First-principles data

RPBE + transition-state theory with r²SCAN vibrations predicts that CoSi$_2$ [Fm$\bar{3}$m, No. 225] (0.2 at.% excess Si) (remark: the same calculation in r2SCAN missed its lab check on diffusion in compounds; a lower path may exist) has a Arrhenius activation energy at 300 °C of the net-transport (not tracer) diffusivity of Co of 2.30 eV.